When C34H26 (P-1) is calculated with r2SCAN+rVV10 shifted to the HSE06 gap, the n (λ = 589 nm, E at 52° to c) is 1.71, the refractive index at 589 nm in a direction 37° from the a axis is 1.96 and the n(589 nm) at 29° from the b axis is 2.33. When ordered Ba0.5Sr0.5SO3 (C2/c) is calculated with r2SCAN shifted to the HSE06 gap, the n (λ = 589 nm, E at 29° to c) is 1.68, the refractive index at 589 nm in a direction 47° from the a axis is 1.77 and the n_b(589 nm) is 1.78. When OsTiSrO6 (C2) is calculated with r2SCAN shifted to the HSE06 gap, the refractive index at 589 nm normal to the bc plane is 2.09, the n_b(589 nm) is 2.25 and the n_c(589 nm) is 2.39. When MnCdTlCl5 (C2/c) is calculated with r2SCAN+U+rVV10 shifted to the HSE06 gap, the refractive index at 589 nm in a direction 26° from the a axis is 1.87, the n (λ = 589 nm, E at 47° to c) is 1.89 and the n_b(589 nm) is 1.90. When PuBiCaO6 (P-31c) is calculated with r2SCAN shifted to the HSE06 gap, the refractive index at 589 nm (E ⊥ c) is 2.68 and the n_c(589 nm) is 2.23. When AgBaSb (P63/mmc) is calculated with r2SCAN+rVV10 shifted to the HSE06 gap, the refractive index at 589 nm (E ⊥ c) is 5.86 and the n_c(589 nm) is 4.07. When ScPbCsF6 (P312) is calculated with r2SCAN shifted to the HSE06 gap with spin–orbit coupling, the refractive index at 589 nm (E ⊥ c) is 1.55 and the n_c(589 nm) is 1.51. When SnFrP (P63mc) is calculated with r2SCAN+rVV10 shifted to the HSE06 gap, the refractive index at 589 nm (E ⊥ c) is 3.90 and the n_c(589 nm) is 3.17.